Simulation summary

Calculations on barium zinc fluoride (R-3m) with DFT (PBEsol) yield a formation enthalpy of -2.90 eV/atom.
Calculations on AuSn$_{2}$ (Pbca) (biaxially strained by -0.75% in the (001) plane) with DFT-LDA yield a N(E) within ~0.4 eV of E$_{F}$ of 0.400 states/eV per atom.
With DFT (PBEsol), we obtain for monoclinic zirconia (under uniaxial strain of +2% in the [001] direction) an effective mass of electrons of 1.74 m_0.
Calculations on ZrPtP2Cl2 (P2/m) with DFT (PBE) yield a formation enthalpy of -0.47 eV/atom.